Computed values

[DFT (r2SCAN)] Be4ZnS5 (P21): formation enthalpy = -1.2 eV/atom
[DFT (r2SCAN)] YAl3C3 (R-3m): formation enthalpy = -0.4 eV/atom
[DFT (r2SCAN)] TaHf3O6 (Cmm2): formation enthalpy = -3.1 eV/atom
[r2SCAN+rVV10] Cs10Mg7Zn3As10 (Pmm2): formation enthalpy = -0.6 eV/atom
[r2SCAN+U] Mo2CrGaO8 (Immm): formation enthalpy = -2.1 eV/atom
[DFT (r2SCAN)] RhAlBiYO6 (P-1): formation enthalpy = -2.3 eV/atom
[r2SCAN+rVV10] TaBiKCs4O3 (Pca21), no spin: formation enthalpy = -1.6 eV/atom
[DFT (r2SCAN)] CoTa8SiSb4H2 (I422): formation enthalpy = 0.0 eV/atom
[DFT (r2SCAN)] Rb2Rh2Cu4P5 (I4/mmm): formation enthalpy = -0.5 eV/atom
[DFT (r2SCAN)] Al6Co8Sr2NaGe2 (P4/mmm): formation enthalpy = -0.4 eV/atom
[r2SCAN+D4] TaTeSe (Cm): formation enthalpy = -0.7 eV/atom
[DFT (r2SCAN)] Cu3Sc3Sb4 (I-43d): formation enthalpy = -0.6 eV/atom
[hybrid DFT (HSE06)] Li2CuP (P63/mmc): formation enthalpy = -0.6 eV/atom
[DFT (r2SCAN)] PtNi2 (P2/m): formation enthalpy = -0.1 eV/atom
[DFT (r2SCAN)] Zr5C4O (R-3m): formation enthalpy = -1.4 eV/atom
[r2SCAN+rVV10] Bi2CaTe4 (R-3m): formation enthalpy = -0.7 eV/atom